First-principles data

We ran r²SCAN ΔSCF on r²SCAN+rVV10 geometries on a surface Ru atom (bonded to 6 Al and 4 Ru, and to O of the adsorbate; 0.1 Å above the adsorbate-free surface's top heavy atom; one of 2 alike) beside reacted N2O (split into N2 (on Ru) and O (on Al and Ru)) on bare RuAl(110) surface (coverage 1.00 per nm²) (remark: its lab check passed, but had no case like this; other products may be lower) and found that its core-level Ru 3d5/2 binding-energy shift (relative to the substrate's own line) is 0.40 eV, its initial-state part of the Ru 3d5/2 shift (relative to the substrate's own line) is 0.55 eV and its final-state (screening) part of the Ru 3d5/2 shift (relative to the substrate's own line) is -0.15 eV.